Computed values

## phosphorus atom replacing ruthenium at the Σ3 [1-10](112) symmetric tilt grain boundary in RuAl of CsCl type, one solute per 0.87 nm² of boundary area
DFT (PBEsol) results
remark: not checked against measurements
segregation energy from a substitutional site in bulk RuAl (negative if bound) (most stable site): -0.97 eV